Computed values

LaBi3Al4O12 (space group Im-3m, no. 229) | r2SCAN (remark: doubtful: the cell and its end members may not have kept one structure) | alloy formation enthalpy from the Pm-3m parent compounds LaAlO3 and BiAlO3: -2.017 meV atom⁻¹